First-principles data

With PBEsol (partly with r2SCAN force constants) + T-matrix and Boltzmann transport, we obtain for substitutional Ca on the Ga site in rhombohedral ZnInGaO4 (indium gallium zinc oxide) (space group R3m, No. 160) (ordered model, q = -1, n_def = 1×10²⁰ cm⁻³, T = 300 K, BTE-RTA without phonon-carrier scattering) (remark: the same calculation in r2SCAN missed its lab check on dopants that give free carriers; the defect's scattering is probably a little low; the real, disordered material conducts heat much less well) a phonon mean free path at 50% cumulative thermal conductivity of 200 nm.